Simulation summary

formula  space group  system  theory  remark  result  measured
InGaAl₈As₄Bi₆  Pm, monoclinic  -  PET-MAD-S 1.6 (machine-learned potential)  -  Voigt–Reuss–Hill shear modulus 26.85 GPa; Young's modulus (Voigt–Reuss–Hill average) 68.41 GPa; Poisson's ratio (Hill) 0.274; aggregate compressional wave velocity V$_P$ 3.916 km s⁻¹; transverse acoustic velocity v$_T$ in polycrystalline form 2.186 km s⁻¹; Debye temperature from elastic constants 236.2 K  -
SnAg$_2$Mg  P4/mmm  -  HISS  -  computed band-gap energy 0.00 eV  -
Ag$_3$AsS$_4$  Pmn2$_1$  0.5 GPa  hybrid DFT (HSE06)  -  maximum distance from As to its first-shell neighbors 2.186 Å; volume change -1.014 %  -
Fe$_2$La$_2$O$_3$S$_2$  I4/mmm  uniaxially strained by +2.4% along [110], zero transverse strain  PET-OMat-S (machine-learned potential)  -  strain energy 5.511 meV/atom; stress along the uniaxial loading direction (positive for tension) 4.293 GPa  -
C$_{16}$H$_{12}$N$_8$Se$_2$  P$\bar{1}$  1.5 GPa  HSE06+D3  -  maximum distance from H to its first-shell neighbors 1.083 Å; volume change -9.349 %  -
B20 MnSi  -  15 GPa  DFT (PBEsol)  -  computed band-gap energy 0.00 eV  MnSi (P213) at ambient pressure: band gap 0 eV (a metal, no gap)
Nb$_4$Ti$_3$N$_7$  R$\bar{3}$m  6 GPa  DFT (r2SCAN)  -  volume change -1.849 %  -
C8H4I2O2  C2/c  -  r²SCAN+D3(BJ)-ATM  doubtful: it includes the strain energy of another functional's geometry  E$_{form}$ -0.09 eV/atom  -
Ru$_3$YSi$_2$  P6/mmm  -  DFT (r2SCAN)  doubtful  electronic DOS in a window of about ±0.2 eV centered on the Fermi energy 0.859 states/eV per atom  -
CoIrSc$_4$  P4/mmm  -  optPBE-vdW  -  V/N 19.7 Å³ per atom  -
ordered Ta$_{0.5}$Nb$_{0.5}$  Pmm2  -  DFT (LDA)  doubtful: it includes the strain energy of another functional's geometry  ΔE relative to the Fd$\bar{3}$m configuration -2.532 meV/atom  -
H$_4$MnO$_2$Cl$_2$  C2/m  +1.5% uniaxial strain parallel to [001]  DFT (r2SCAN)  not the ground state  maximum distance from H to its first-shell neighbors 0.976 Å; average strain perpendicular to the loading direction -0.377 %  -